formula & space group & functional & formation energy per atom [eV atom⁻¹] & measured \\
\hline
MgGa$_2$SnN$_4$ & Pmn2$_1$, orthorhombic & hybrid DFT (HSE06) & -0.44 & - \\
Cd$_5$OS$_4$ & I$\bar{4}$m2, tetragonal & r²SCAN+rVV10 & -0.84 & - \\
CaAgPO4 & Cmcm & DFT (r2SCAN) & -2.40 & - \\
NaAl$_5$Ti$_2$O$_{12}$ & Pbam, orthorhombic & DFT (r2SCAN) & -3.23 & - \\
Y2In2S & R-3m & DFT (r2SCAN) & -1.06 & - \\
NbGaSi & Cmcm, orthorhombic & DFT (r2SCAN) & -0.48 & - \\
In$_2$GeS & I$\bar{4}$2d, tetragonal & HSEsol & -0.28 & - \\
MgFeGaO$_4$ & Imma, orthorhombic & r²SCAN+U & -2.26 & - \\
In$_2$BP$_3$O$_{12}$ & P6$_3$/m, hexagonal & r²SCANh & -2.35 & - \\
HfTi6Sn4 & P-6m2 & DFT (r2SCAN) & -0.26 & - \\
Sc$_3$Al$_5$O$_{12}$ & R$\bar{3}$, rhombohedral & DFT (r2SCAN) & -3.44 & - \\
LuPt$_2$B & P6$_2$22, hexagonal & DFT (r2SCAN) & -1.07 & - \\
thortveitite-type Mg$_2$As$_2$O$_7$ & - & DFT (r2SCAN) & -2.05 & - \\
Ca2AuIn & P4/mmm & DFT (r2SCAN) & -0.69 & - \\
K2Au3 & Immm & DFT (r2SCAN) & -0.37 & - \\
MnFe$_6$Co$_2$ & C2/m, monoclinic & DFT (r2SCAN) & -0.05 & - \\
PbO$_2$ & Pnma, orthorhombic & r²SCAN+rVV10 & -0.97 & PbO2 (tetragonal, P42/mnm): formation enthalpy = -277.4 kJ/mol, or -0.9584 eV/atom (298 K) \\
InSnSb & Pnma, orthorhombic & r²SCAN+rVV10 & 0.10 & - \\
Mg$_2$In$_2$S$_5$ & P$\bar{3}$m1, trigonal & optB86b-vdW & -1.01 & - \\
AgZnGaS$_3$ & Cm, monoclinic & DFT (r2SCAN) & -0.73 & - \\
CaLaCrMoO$_6$ & Pc, monoclinic & r²SCAN+U & -2.90 & - \\
Ta$_8$Ru & R$\bar{3}$, rhombohedral & r²SCAN+rVV10 & -0.14 & - \\
Li2BaSiTe4 & I-42m & hybrid DFT (HSE06) & -1.04 & - \\
ordered Cs$_{0.5}$Li$_{0.5}$F & C2/c, monoclinic & r²SCAN+rVV10 & -3.06 & - \\